First-principles data

- orthorhombic K₂CuCl₃ (space group Cmcm): rev-vdW-DF2 volume 24.8 Å³/atom
- cubic PtSnSb (space group P2₁3): PBEsol volume 22.8 Å³/atom
- h-BN with C substituting for B at (-2,0), (0,0) and (0,1) and for N at (-1,-1), (0,-1) and (0,0): r²SCAN Berry phase and orbital centroids Stark dipole 20.8 D
- hexagonal Li₂Pt (space group P6/mmm): PBE formation energy -0.54 eV/atom
- rhombohedral Ba₃Si₄H₂ (space group R3̄m): r²SCAN+rVV10 volume 23.4 Å³/atom
- tetragonal ZrNi₄As₂ (space group P4₂/mnm): r2SCAN volume 13.2 Å³/atom
- MgTe with 48% ZnTe, doped with 10^17.3 cm⁻³ Li, grown at 600 °C with anion share 1: HSE (33% exact exchange) defect energies in mass action log10 of the holes per cm³ 16.75, log10 of the compensating charge per cm³ 16.62
- Hf12Ti9Mo4Sn15 (space group P-31m): LDA formation energy -0.41 eV/atom
- Cs3Cd2Cl2F5 (space group I4/mmm): PBEsol formation energy -2.25 eV/atom
- GaSb, doped with 10^20.02 cm⁻³ Zn, grown at 700 °C with anion share 0.65 and 10^−1 bar of hydrogen, annealed at 400 °C: VASP (PBEsol with hybrid band edges) log10 of the holes per cm³ 20.02, acceptor level 0.0107 eV, supersaturation -0.215 eV
- monoclinic Li₂BaCaH₆ (space group Cm): PBEsol net magnetic moment 0.00 μB/atom
- hexagonal YGaO₃ (space group P6₃cm): r2SCAN net magnetic moment 0.00 μB/atom
- Be–O in 6 nm of Ga17In19N36: VASP (HSE06 on PBE+U geometries) level above the valence edge 0.1730 eV
- tetragonal CeOs₂Si₂ (space group I4/mmm): r2SCAN net magnetic moment 0.20 μB/atom
- tetragonal Na₃MgSbS (space group P4/nmm): r²SCAN+rVV10 formation energy -0.94 eV/atom
- orthorhombic Tb₃NS₃ (space group Pnma): r2SCAN volume 21.2 Å³/atom